DFT results

With LDA+SOC, we obtain for PrCoSi (space group P4/nmm) (remark: 4f levels left out) a calculated band gap of 0.00 eV.
Calculations on RbKF$_{2}$ (space group Fm$\bar{3}$m) with HSE06 yield a formation energy of -2.66 eV per atom.
Calculations on Na$_{2}$CaZnF$_{6}$ (space group Fm$\bar{3}$m) with HSE06 yield a calculated band gap of 6.50 eV.
Calculations on LiAuH$_{2}$ (space group R$\bar{3}$m) with HSE06 yield a volume of 10.8 Å³ per atom.